Simulation summary

Q: What does r2SCAN+rVV10 give for Au/1H-MoS2 monolayer with one upper-face S monovacancy (one Au atom, no substrate) (adatom site after deposition from below)?
A: The Bader charge of Au is 0.12 e, the Hirshfeld moment on Au is 0.03 Bohr magnetons, the total magnetization is 1 Bohr magnetons and the closest Au–S distance is 2.24 Å.

Q: What does r2SCAN+rVV10 give for one Au atom adsorbed on 2% biaxially tensile-strained free-standing pristine graphene (at its adsorption site)?
A: The Bader charge of Au is -0.07 e, the Hirshfeld moment on Au is 0.77 Bohr magnetons, the total magnetization is 1 Bohr magnetons and the closest Au–C distance is 2.32 Å.